compound, system, method, remark, E_a [eV], reverse reaction barrier relative to the adsorbed product state [eV]
amorphous SiO2 with an areal OH density of 4.1 groups/nm², "reaction O-H* + O-SiHMe2* → (O)2SiMe2* + H2 (later ligand exchange; following O-H* + SiH2Me2 → O-SiHMe2* + H2; the grafted Si is bonded to one O of the surface), lateral cell area of 1.45 nm²", r2SCAN+rVV10, this method missed its lab check on barriers; one patch of a glass that a learned potential made, 1.57, 2.24